Simulation summary

cleavage of the Si-C bond of Si(OH)$_3$-CH$_2$F by water in aqueous solution, with Si(OH)$_3$-CH$_2$F as a cluster model of a low-k film as made or after a plasma, model with 3 extra explicit waters, reacting associatively in pure water
functional: LC-ωPBE-D3(BJ)/SMD//B3LYP-D4
remark: this method missed its lab check; the change with temperature is unreliable
log₁₀(k$_{TST}$/s⁻¹) per bond (pure H₂O, 80 °C): -16.6
log₁₀(k$_{TST}$/s⁻¹) per bond (pure H₂O, 160 °C): -12.9

hydroxylated α-cristobalite SiO$_2$(101) (single silanols, 4.9 OH/nm²), band of the bend of OH bonded to Si (the lower in wavenumber of 2 such; one mode per cell) at the reacting site after the step O-SiH2I* + H2O → O-SiH2(OH)* + HI (earlier: SiH2I2 binds at O-H and loses I as HI), in-plane cell area of 1.6 nm²
functional: r2SCAN+rVV10
remark: such values missed their lab check in r2SCAN+rVV10; the product may have lower forms
harmonic frequency: 1034 cm⁻¹
ω$_{harm}$ (D in place of H): 782 cm⁻¹

TS of the oxidative addition Mo(CH$_2$CHCHCH$_2$)$_2$(g) + HI(g) → MoH(CH$_2$CHCHCH$_2$)$_2$I(g), along the triplet reaction coordinate
functional: ωB97X-D3(BJ)
imaginary frequency ν‡ (absolute value): 431 cm⁻¹
net charge of the first reactant fragment from Hirshfeld population analysis: -0.17 e
summed atomic spin populations Σρ_spin of the reactant 1 fragment: 1.86

AlSb (F-43m) with C on 3.12% of the Al sites (5.4×10²⁰ cm⁻³), periodic array of neutral dopants, at the undoped r2SCAN+rVV10 lattice, no spin-orbit coupling
functional: TASK on r2SCAN geometries
remark: not checked against measurements
doping-induced valence band edge shift (aligned at the host cores): 0.019 eV
spectral weight retained by the valence band edge: 97 %
C character of the VBM: 0.6 %
valence band edge spin splitting (minority minus majority): 0.016 eV
conduction-band shift ΔE$_c$ relative to the undoped crystal, aligned at the host cores: -0.057 eV
band-unfolding weight of the CBM state: 59 %

antiferrodistortive SrTiO$_3$, osmium-on-titanium substitution, net magnetization 3 μB (q = +1), 2 μB (q = 0)
functional: r2SCAN + one-dimensional multiphonon theory with HSE06 coupling
remark: depends on the cell's size; may include a distortion of the host itself; other routes probably dominate; such values missed their lab check badly, and real capture can be far faster
direct multiphonon hole capture cross-section at 300 K, charge state 0: 1.2e-20 cm²

one Re atom on a free-standing 1H-MoSe$_2$ sheet missing one complete MoSe_6 trigonal prism, adatom at its adsorption site, supercell with 74 sheet atoms
functional: HSE06+rVV10 on r2SCAN+rVV10 geometries
HOMO energy relative to the vacuum level on the atom's side: -5.60 eV
E$_{LUMO}$ vs. vacuum level on the side with the atom: -4.94 eV

β-Si3N4(0001) with 6.0 NH2 and 6.0 NH per nm², reaction Ta-N-H* + TiCl4 → Ta-N-TiCl3* + HCl (next cycle's ligand exchange; following N-H* + TaCl5 → N-TaCl4* + HCl and then N-TaCl4* + NH3 → N-TaCl3(NH2)* + HCl and then N-TaCl3(NH2)* + NH3 → N-TaCl2(NH2)2* + HCl and then N-TaCl2(NH2)2* + NH3 → N-TaCl(NH2)3* + HCl and then N-TaCl(NH2)3* + NH3 → N-Ta(NH2)4* + HCl; the grafted Ta is bonded to one NH of the surface), 1.50 nm² cell
functional: HSE06-D3(BJ)//r2SCAN+rVV10
remark: the saddle covers only a later part of the step
theoretical thin-slab E$_g$ at the TS including surface states: 2.17 eV

cubic WN [Pm$\bar{3}$m], magnesium interstitial
functional: DFT (r2SCAN)
QTAIM atomic charge q(Mg): 1.71 e
local magnetic moment on Mg: 0 Bohr magnetons
defect relaxation volume: 7.0 Å³
closest Mg-N contact: 2.05 Å